Simulation summary

Compound & Space group & Functional & Theoretical density [g/cm3] & Energy relative to competing phases [meV per atom] & Cohesive energy per atom [eV/atom] \\
\hline
AlF$_{6}$Ga & Fm$\bar{3}$m, #225 & r2SCAN & 3.51 & 24 & 4.83 \\
HgK$_{2}$SiTe$_{4}$ & I$\bar{4}$2m, #121 & r²SCAN+rVV10 & 5.22 & -21 & 2.83 \\